First-principles data

[HSE (25% exact exchange, 33% in cubic BN) defect energies in mass action] BAs grown in a hydrogen ambient (10^−1 bar, 850 °C, anion share 0.5) with Be at a doping level of 10^19.6 cm⁻³ and given a post-growth anneal at 700 °C: log10 of the holes per cm³ = 19.60, log10 of the solubility per cm³ = 18.89, supersaturation = 0.327 eV
[our DFT code (r²SCAN)] ZnTe:Li (N_Li = 10^18.3 cm⁻³, T_growth = 1000 °C, anion share = 0.2): log10 of the holes per cm³ = 18.30, log10 of the compensating charge per cm³ = 16.07, log10 of the solubility per cm³ = 20.57, supersaturation = -0.689 eV
[VASP (PBEsol)] AlSb, doped with 10^19.7 cm⁻³ Si, grown at 900 °C with anion share 0: log10 of the holes per cm³ = 19.70, log10 of the solubility per cm³ = 19.93, supersaturation = -0.103 eV
[VASP (PBEsol)] zinc-doped AlSb containing 4 mol% GaSb, with a dopant concentration of 10^18.5 cm⁻³, after growth in 10^−3 bar of hydrogen at 450 °C and anion share 0.5 followed by annealing at 350 °C: log10 of the holes per cm³ = 18.50, acceptor level = 0.0295 eV, supersaturation = -0.455 eV
[VASP (PBEsol)] diamond (C) doped with boron to 10^19.05 cm⁻³ at a growth temperature of 1700 °C: log10 of the holes per cm³ = 17.79, log10 of the solubility per cm³ = 20.32, supersaturation = -1.05 eV
[our DFT code (r²SCAN)] 4H-SiC sample with 10^19.5 aluminum impurity atoms per cubic centimeter, grown at an anion share of 1 and a temperature of 1200 °C: log10 of the holes per cm³ = 18.75, log10 of the compensating charge per cm³ = 13.33, supersaturation = 0.0788 eV
[our DFT code (r²SCAN)] CuGaSe2, doped with 10^19.5 cm⁻³ Be, grown at 950 °C with anion share 0.7 and copper share 1: log10 of the holes per cm³ = 20.91, log10 of the compensating charge per cm³ = 17.76, supersaturation = -0.449 eV
[VASP (PBEsol)] ZnSe, doped with 10^15.5 cm⁻³ Li, grown at 1000 °C with anion share 0.55 and 10^0 bar of hydrogen, annealed at 450 °C: log10 of the holes per cm³ = 16.90, log10 of the compensating charge per cm³ = 13.38, log10 of the solubility per cm³ = 20.82, supersaturation = -1.45 eV
[our DFT code (r²SCAN)] Si grown at 1100 °C and doped with Ga to 10^19.5 cm⁻³: log10 of the holes per cm³ = 19.50, supersaturation = -0.399 eV
[our DFT code (r²SCAN)] GaAs grown in a hydrogen ambient (10^−4 bar, 1000 °C, anion share 0.4) with Mg at a doping level of 10^18.07 cm⁻³ and given a post-growth anneal at 600 °C: log10 of the holes per cm³ = 18.03, log10 of the compensating charge per cm³ = 12.66, supersaturation = -0.750 eV
[HSE06 defect energies in mass action] MoTe₂:Nb (N_Nb = 10^20.32 cm⁻³, T_growth = 800 °C, anion share = 0.5): log10 of the holes per cm³ = 19.90, log10 of the solubility per cm³ = 21.03, supersaturation = -0.358 eV
[our DFT code (r²SCAN)] CdTe grown at 1000 °C with anion share 1, incorporating 25% ZnTe and 10^20.6 lithium atoms per cm³: log10 of the holes per cm³ = 20.32, acceptor level = 0.0485 eV, log10 of the solubility per cm³ = 21.20, supersaturation = -0.115 eV
[our DFT code (r²SCAN)] GaSe, doped with 10^17.45 cm⁻³ Be, grown at 750 °C with anion share 1: log10 of the holes per cm³ = 16.70, log10 of the solubility per cm³ = 17.78, supersaturation = -0.117 eV
[our DFT code (r²SCAN)] CdTe with 20% CdSe, doped with 10^17.3 cm⁻³ As, grown at 600 °C with anion share 0.5: log10 of the holes per cm³ = 17.06, acceptor level = 0.103 eV, log10 of the solubility per cm³ = 18.36, supersaturation = -0.338 eV
[VASP (PBEsol)] GaAs grown at 425 °C with anion share 0, incorporating 32% AlAs and 10^17.5 zinc atoms per cm³: log10 of the holes per cm³ = 17.44, log10 of the solubility per cm³ = 18.47, supersaturation = -0.183 eV
[VASP (PBEsol)] WS₂:Nb (N_Nb = 10^20.7 cm⁻³, T_growth = 1100 °C, anion share = 0.8): log10 of the holes per cm³ = 20.70, acceptor level = 0.110 eV, supersaturation = -0.184 eV
[our DFT code (r²SCAN)] GaP:Be (N_Be = 10^18.7 cm⁻³, T_growth = 1000 °C, anion share = 0.5): log10 of the holes per cm³ = 18.69, acceptor level = 0.0392 eV, supersaturation = -0.823 eV
[our DFT code (r²SCAN)] Si grown at 750 °C and doped with B to 10^17.9 cm⁻³: log10 of the holes per cm³ = 17.85, acceptor level = 0.0274 eV, supersaturation = -0.343 eV
[our DFT code (r²SCAN)] magnesium-doped CuAlO₂ with a dopant concentration of 10^20.3 cm⁻³, annealed at 600 °C after growth at 910 °C, an anion share of 0.7, a copper share of 1 and a hydrogen partial pressure of 10^0 bar (remark: hydrogen from H2 or its compound with the anion, whichever gives it the lower chemical potential): log10 of the holes per cm³ = 18.88, log10 of the compensating charge per cm³ = 12.55, supersaturation = -0.669 eV
[our DFT code (r²SCAN)] GaAs, doped with 10^20.65 cm⁻³ Be and 10^20.05 cm⁻³ Te, grown at 1000 °C with anion share 0.5 and 10^−1.5 bar of hydrogen, annealed at 425 °C: log10 of the holes per cm³ = 20.52, log10 of the compensating charge per cm³ = 19.22, log10 of the solubility per cm³ = 20.85, supersaturation = -0.173 eV
[HSE06 defect energies with mass action] MoS₂:Nb (N_Nb = 10^20.67 cm⁻³, T_growth = 1100 °C, anion share = 0.9): log10 of the holes per cm³ = 20.67, supersaturation = -0.0127 eV
[VASP (PBEsol with hybrid band edges)] WSe2, doped with 10^16 cm⁻³ Nb, grown at 1025 °C with anion share 1: log10 of the holes per cm³ = 15.92, acceptor level = 0.139 eV, log10 of the solubility per cm³ = 20.42, supersaturation = -1.64 eV
[our DFT code (r²SCAN)] SnS grown in a hydrogen ambient (10^−2 bar, 350 °C, anion share 1) with Li at a doping level of 10^18.5 cm⁻³ and given a post-growth anneal at 250 °C (remark: hydrogen from H2 or its compound with the anion, whichever gives it the lower chemical potential): log10 of the holes per cm³ = 19.63, log10 of the solubility per cm³ = 20.27, supersaturation = -0.353 eV
[VASP (PBEsol with hybrid band edges)] BP, doped with 10^19.05 cm⁻³ Be, grown at 1100 °C with anion share 0.4: log10 of the holes per cm³ = 18.83, log10 of the compensating charge per cm³ = 14.73, supersaturation = 0.0172 eV